Simulation summary

Within r2SCAN, a Ba2GaSnAs(010) slab in P21/m (4.6 Å thick film) is found to have an E_vac − E_CBM of 2.37 eV.
Within HSE06, a Cs2PbF6(11-20) slab in P-3m1 (12.8 Å thick film) is found to have an E_vac − E_CBM of 3.80 eV.
an In4AlP5(100) slab in I-4m2 (8.2 Å thick film) was studied in LDA, where its E_vac − E_CBM equals 4.12 eV.
Within HSE06+D3(BJ), an isolated sheet of Bi2Sb4Se4Te5 in Cm (2-layer-thick film) (remark: doubtful) is found to have an E_vac − E_CBM of 4.45 eV.
The (11-20) surface of UCu2P2 in P-3m1 (3.8 Å film) was studied in HSE06 (remark: doubtful), where its E_vac − E_CBM equals 3.23 eV.
Within HSE06, a MgCd2S2Te(11-20) slab in P3m1 (8.5 Å thick film) is found to have an E_vac − E_CBM of 3.61 eV.
The (110) surface of Rb4HfTe4 in I-42m (5.2 Å film) was studied in r2SCAN, where its E_vac − E_CBM equals 1.66 eV.
The (11-20) surface of MgSnO3 in R3c (7.9 Å film) was studied in TASK, where its E_vac − E_CBM equals 4.33 eV.
A neutral Ca vacancy in a sheet of CaPS3 (40-atom cell) was studied in HSE06 (remark: doubtful), where its E_vac − E_CBM equals 7.01 eV.
Within HSE06, a calcium tungsten oxide(101) slab in I41/a (14.2 Å thick film) is found to have an E_vac − E_CBM of 1.35 eV.
Within TASK, a rock salt strontium sulphide(110) slab in Fm-3m (10.6 Å thick film) is found to have an E_vac − E_CBM of 0.53 eV.
Within HSE06@PBE, an isolated sheet of WMoS3Te in Cm (2-layer-thick film) (remark: doubtful) is found to have an E_vac − E_CBM of 5.07 eV.
A sheet of Zr2TiSe6 in P-31m (1 layer) was studied in rev-vdW-DF2, where its E_vac − E_CBM equals 5.42 eV.
Within mBEEF, a chromium antimony trisulfide(001) slab in Pnma (18.8 Å thick film) is found to have an E_vac − E_CBM of 4.39 eV.
a Ga3AlP3Sb(11-20) slab in R3m (9.9 Å thick film) was studied in LDA, where its E_vac − E_CBM equals 4.55 eV.
Within PBEsol, an InGa2N2As(100) slab in Imm2 (3.4 Å thick film) is found to have an E_vac − E_CBM of 3.98 eV.
The (010) surface of Bi2Te2Se in P21/m (10.8 Å film) was studied in LDA (remark: doubtful: the cell's symmetry or starting geometry may have kept it from a lower structure), where its E_vac − E_CBM equals 4.99 eV.
Within PBEsol, a MgCu2SiSe3Te(010) slab in Cm (12.2 Å thick film) is found to have an E_vac − E_CBM of 3.98 eV.
Within HISS, the (010) surface of RhNbO4 in P2/c (11.4 Å film) is found to have an E_vac − E_CBM of 5.25 eV.
a barium metasilicate(001) slab in P212121 (12.4 Å thick film) was studied in HSE06, where its E_vac − E_CBM equals 0.72 eV.
a magnesium sesquicarbide(100) slab in C2/m (18.6 Å thick film) was studied in mBEEF, where its E_vac − E_CBM equals 3.07 eV.
a SnGeSi(010) slab in Imma (slab thickness 4.2 Å, H-passivated) was studied in GAM, where its E_vac − E_CBM equals 3.35 eV.
An isolated sheet of HfZrS2Se2 in C2/m (1 monolayer) was studied in rVV10, where its E_vac − E_CBM equals 5.24 eV.
Within r2SCAN+D3(BJ), an isolated sheet of TiS2I2 in P-1 (2-layer-thick film) is found to have an E_vac − E_CBM of 5.08 eV.
Within EV93, a CdInPSe(11-20) slab in R3m (10.5 Å thick film) is found to have an E_vac − E_CBM of 3.65 eV.
an InGa2B2P5(11-20) slab in R3m (7.3 Å thick film) was studied in PBEsol, where its E_vac − E_CBM equals 4.50 eV.
a SrSbS2I(010) slab in P21/m (15.7 Å thick film) was studied in LDA, where its E_vac − E_CBM equals 3.74 eV.
An isolated sheet of In4Se3S was studied in GAM (remark: doubtful), where its E_vac − E_CBM equals 4.33 eV.
An isolated sheet of SiSbSe3 in R-3 (1 monolayer) was studied in r2SCAN+D3(BJ)-ATM+SOC, where its E_vac − E_CBM equals 4.21 eV.
An isolated sheet of SnGeS2Se2 in P21/m (2-layer-thick film) was studied in r2SCAN+rVV10, where its E_vac − E_CBM equals 5.47 eV.
Within HISS, a slab model of the (110) surface of CdSiSb2 (ca. 9 Å thick, in the ordered crystal's own setting, outermost Sb sites occupied by P) is found to have an E_vac − E_CBM of 4.32 eV.
an alpha-calcium fluoride(311) slab (6.5 Å thick film) was studied in HSEsol, where its E_vac − E_CBM equals 1.50 eV.